{"compound": "amorphous InGaZnO4 (cooled at 3 K/ps)", "system": "Ga atom (bonded to 4 O; 3.58 Å from the defect) at interstitial H (charge -1; as H on metal; nearest metals In at 1.9 Å, Zn at 1.9 Å, Zn at 2.5 Å, In at 3.2 Å and In at 3.3 Å)", "method": "r2SCAN meta-GGA", "remark": "such values missed their lab check; a learned potential made the glass; usually not the lowest form at this charge; includes a lasting rearrangement of the glass", "⁷¹Ga quadrupole coupling constant (C_Q) [MHz]": -20.7, "asymmetry ηQ of the quadrupole coupling tensor": 0.66}